With r2SCAN, we obtain for La$_{2}$O$_{5}$Pt$_{2}$ (P4$_{2}$/m) a c$_{V}$(298 K) of 0.243 J g⁻¹ K⁻¹.
With r2SCAN, we obtain for HgLiO$_{4}$P (P$\bar{4}$2$_{1}$m) an ordinary index of refraction n$_{o}$ (E ⊥ c) of 1.873 and a n$_{c}$ of 1.708.
Calculations on triclinic nickel metavanadate with PBEsol+U yield a strongest IR peak position of 587 cm⁻¹, a maximum IR mode intensity of 1359 km/mol, a total intensity of the IR-active modes of 10158 km/mol and an ω$_{LO}$,max of 1023 cm⁻¹.
With HSE06, we obtain for ScSbO4 (Cmmm) an ε$_{inf}$ of 3.90, a refr. index of 1.97, a refractive index anisotropy (Δn) of 0.183, a reflectivity below the band gap of 0.107 and an electronic polarizability of 8.35 Å³ per formula unit.